DFT results

Crystal  Symmetry  System  Method  Remark  Result
MoN  Pnma  Cl migration by the interstitial mechanism, at rest Cl takes a site of N and pushes that atom out, in the fastest direction, along [010], under 1 bar of Cl2, as if the solution stayed dilute and no compound formed  r²SCAN + harmonic transition-state theory  not checked against measurements; the defect's cell may have distorted, which slightly raises its energy; the small cell strains the interstitial, raising its energy; the small cell strains the saddle, raising its energy; an unconverged hop may be higher; a lower path may have been missed  common logarithm of the permeability coefficient in atoms per metre per second at 100 °C -127.8; common logarithm of the permeability coefficient in atoms per metre per second at 400 °C -63.2; common logarithm of the permeability coefficient in atoms per metre per second at 800 °C -33.2
VC  Fm-3m  B migration by the interstitial mechanism, under 1 bar each of B2H6 and H2, as if the solution stayed dilute and no compound formed  RPBE + harmonic transition-state theory on rescaled r²SCAN geometries and vibrations  not checked against measurements; run without spin, though r2SCAN would give the crystal moments; beyond the dilute limit, so only a formal value  common logarithm of the permeability coefficient in atoms per metre per second at 800 °C 10.2
zirconium disilicide  Cmcm  migration of the chlorine interstitial, at rest Cl takes a site of Si and pushes that atom out, in the fastest direction, along [100], under 1 bar of Cl2, as if the solution stayed dilute and no compound formed  PBEsol + harmonic transition-state theory on rescaled r²SCAN geometries and vibrations  not checked against measurements; one saddle of the network is mostly a move of host atoms, with an assumed prefactor; reaching this path from the most stable site may cost more  common logarithm of the permeability coefficient in atoms per metre per second at 100 °C -51.1; common logarithm of the permeability coefficient in atoms per metre per second at 400 °C -20.5; common logarithm of the permeability coefficient in atoms per metre per second at 800 °C -6.2
titanium  P6_3/mmc  migration of the sulfur interstitial, in the fastest direction, within the (001) plane, under 1 bar of S2, as if the solution stayed dilute and no compound formed  r²SCAN+rVV10 + harmonic transition-state theory on rescaled r²SCAN geometries and vibrations  not checked against measurements; beyond the dilute limit, so only a formal value  common logarithm of the permeability coefficient in atoms per metre per second at 100 °C 39.7; common logarithm of the permeability coefficient in atoms per metre per second at 400 °C 29.9; common logarithm of the permeability coefficient in atoms per metre per second at 800 °C 25.4
niobium carbide  Fm-3m  migration of the fluorine interstitial, at rest F takes a site of C and pushes that atom out, under 1 bar of F2, as if the solution stayed dilute and no compound formed  r²SCAN + harmonic transition-state theory  not checked against measurements; the defect's cell may have distorted, which slightly raises its energy; one saddle of the network is mostly a move of host atoms, with an assumed prefactor  common logarithm of the permeability coefficient in atoms per metre per second at 100 °C -28.0; common logarithm of the permeability coefficient in atoms per metre per second at 400 °C -7.6; common logarithm of the permeability coefficient in atoms per metre per second at 800 °C 1.9
Ta4N5  I4/m  migration of the carbon interstitial, on the way C takes a site of N and pushes that atom out, in the fastest direction, along [001], under 1 bar each of CH4 and H2, as if the solution stayed dilute and no compound formed  r²SCAN + harmonic transition-state theory  not checked against measurements  common logarithm of the permeability coefficient in atoms per metre per second at 100 °C -67.4; common logarithm of the permeability coefficient in atoms per metre per second at 400 °C -25.0; common logarithm of the permeability coefficient in atoms per metre per second at 800 °C -5.1
IrSi  Pnma  P migration by the interstitial mechanism, at rest P takes a site of Si and pushes that atom out, in the fastest direction, along [010], under 1 bar of P2, as if the solution stayed dilute and no compound formed  r²SCAN+rVV10 + harmonic transition-state theory on rescaled r²SCAN geometries and vibrations  not checked against measurements; the lowest interstitial has a host atom off its site, which may take a high barrier to reach; in the undisturbed crystal it would dissolve less, bind to vacancies more strongly and perhaps move faster; one saddle of the network is mostly a move of host atoms, with an assumed prefactor; one hop wasn't confirmed by a DFT saddle, so a barrier may be higher  common logarithm of the permeability coefficient in atoms per metre per second at 100 °C -12.9; common logarithm of the permeability coefficient in atoms per metre per second at 400 °C 0.5; common logarithm of the permeability coefficient in atoms per metre per second at 800 °C 6.7
Pt  Fm-3m  S migration by the interstitial mechanism, under 1 bar each of H2S and H2, as if the solution stayed dilute and no compound formed  r²SCAN+rVV10 + harmonic transition-state theory on rescaled r²SCAN geometries and vibrations  not checked against measurements; run without spin, though r2SCAN would give the crystal moments; the small cell strains the interstitial, raising its energy; the small cell strains the saddle, raising its energy  common logarithm of the permeability coefficient in atoms per metre per second at 100 °C -28.4; common logarithm of the permeability coefficient in atoms per metre per second at 400 °C -7.0; common logarithm of the permeability coefficient in atoms per metre per second at 800 °C 3.1
tungsten carbide  P-6m2  migration of the nitrogen interstitial, at rest N takes a site of C and pushes that atom out, in the fastest direction, nearly isotropic, under 1 bar of N2, as if the solution stayed dilute and no compound formed  r²SCAN + harmonic transition-state theory  not checked against measurements; a lower path may have been missed  common logarithm of the permeability coefficient in atoms per metre per second at 100 °C -68.2; common logarithm of the permeability coefficient in atoms per metre per second at 400 °C -29.5; common logarithm of the permeability coefficient in atoms per metre per second at 800 °C -11.5
CoSi  P213  S migration by the interstitial mechanism, under 1 bar of S2, as if the solution stayed dilute and no compound formed  RPBE + harmonic transition-state theory on rescaled r²SCAN geometries and vibrations  not checked against measurements; the small cell strains the interstitial, raising its energy; the small cell strains the saddle, raising its energy  common logarithm of the permeability coefficient in atoms per metre per second at 100 °C -68.8; common logarithm of the permeability coefficient in atoms per metre per second at 400 °C -30.9; common logarithm of the permeability coefficient in atoms per metre per second at 800 °C -13.3
tantalum  Im-3m  migration of the bromine interstitial, under 1 bar each of HBr and H2, as if the solution stayed dilute and no compound formed  r²SCAN+rVV10 + harmonic transition-state theory on rescaled r²SCAN geometries and vibrations  not checked against measurements  common logarithm of the permeability coefficient in atoms per metre per second at 100 °C -48.9; common logarithm of the permeability coefficient in atoms per metre per second at 400 °C -19.7; common logarithm of the permeability coefficient in atoms per metre per second at 800 °C -6.1
WN  Pm-3m  F migration by the interstitial mechanism, at rest F takes a site of N and pushes that atom out, under 1 bar each of HF and H2, as if the solution stayed dilute and no compound formed  PBEsol + harmonic transition-state theory on rescaled r²SCAN geometries and vibrations  not checked against measurements; the lowest interstitial has a host atom off its site, which may take a high barrier to reach; in the undisturbed crystal it would dissolve less, bind to vacancies much more strongly and perhaps move faster; a lower path may have been missed; reaching this path from the most stable site may cost more  common logarithm of the permeability coefficient in atoms per metre per second at 100 °C -68.8; common logarithm of the permeability coefficient in atoms per metre per second at 400 °C -30.1; common logarithm of the permeability coefficient in atoms per metre per second at 800 °C -12.1